Q: What does rSCAN give for PbCdCu₂S₄ [No. 121] (remark: doubtful: it includes the strain energy of another functional's geometry)?
A: The ΔEf is -0.45 eV atom⁻¹.

Q: What does SevenNet-l3i5 (machine-learned potential) give for ZrLuY [No. 156]?
A: The ΔEf is 0.07 eV atom⁻¹.